1. Ru(dmpd)2 adsorbed on Ru(0001) precovered with 10.1 H per nm², 1.59 nm² cell, dmpd: 2,4-dimethylpentadienyl: rev-vdW-DF2 (remark: this method missed its lab check on clean surfaces; the search may have missed a lower arrangement of the layer) adsorption energy ΔE$_{ads}$ (exothermic negative) -1.15 eV, shift in adsorption energy vs. the clean surface (positive if weaker) 0.30 eV
2. MoCp2Cl2 adsorbed on Mo(110) precovered with 5.7 CH3 per nm², surface cell area 1.75 nm²: r²SCAN+rVV10//rev-vdW-DF2 (remark: the same calculation in rev-vdW-DF2 missed its lab check on clean surfaces; an adsorbed state may be short-lived) adsorption energy ΔE$_{ads}$ (exothermic negative) -1.44 eV